Computed values

* corundum (aluminium oxide), Mg–Y defect pair (MgAl–YAl), charge +1, spin 1, about C1 symmetry, nucleus: O with 3 Al at 1.89 to 1.95 Å, 1 O at 2.16 Å and 1 Mg at 2.41 Å, 2.76 Å from the atom with the most spin: r2SCAN on HSE06 geometries (remark: in a test radical the isotropic part was over 25% off the all-electron value) isotropic part of the ¹⁷O hyperfine tensor -43.7 MHz, ¹⁷O dipolar hyperfine coupling T (A∥ = a_iso + 2T) -44.3 MHz
* HfZrO4 (space group Pc), W on Hf's site, polar orthorhombic phase, Hf and Zr in alternate (001) planes, charge +1, spin 1/2, about C1 symmetry, nucleus: O with 1 W at 2.00 Å, 2 Zr at 2.16 to 2.27 Å and 1 Hf at 2.37 Å, 2.0 Å from the atom with the most spin: PBEsol on HSE06 geometries isotropic part of the ¹⁷O hyperfine tensor 2.03 MHz, ¹⁷O dipolar hyperfine coupling T (A∥ = a_iso + 2T) -3.87 MHz, ¹⁷O quadrupolar coupling constant CQ -2.48 MHz, atomic spin population (Voronoi partitioning) 0.029 electrons